Calculated properties

compound; space group; theory; result
monoclinic SrAl₄O₇; C2/c, no. 15; Boltzmann equation in r²SCAN; "wave-like tunneling fraction of the lattice thermal conductivity at room temperature from the Boltzmann transport equation with r2SCAN 6.61 %; κL,max/κL,min at room temperature (r2SCAN, BTE) 1.57; κ_lat along the lowest-conductivity axis (T = 300 K, r²SCAN) 7.04 W/m·K; average relative linewidth ⟨Γ/ω⟩ at room temperature from the r2SCAN phonon Boltzmann equation 1.14 %; average lattice thermal conductivity at room temperature from the Boltzmann transport equation with r2SCAN 8.42 W/m·K"
monoclinic LiSiS₂; P2/m, no. 10; Boltzmann equation in r²SCAN; "wave-like tunneling fraction of the lattice thermal conductivity at room temperature from the Boltzmann transport equation with r2SCAN 11.90 %; κL,max/κL,min at room temperature (r2SCAN, BTE) 4.23; lowest principal lattice thermal conductivity at room temperature from the phonon Boltzmann equation with r2SCAN force constants 1.02 W/m·K; average relative linewidth ⟨Γ/ω⟩ at room temperature from the r2SCAN phonon Boltzmann equation 7.08 %; average lattice thermal conductivity at room temperature from the Boltzmann transport equation with r2SCAN 2.44 W/m·K"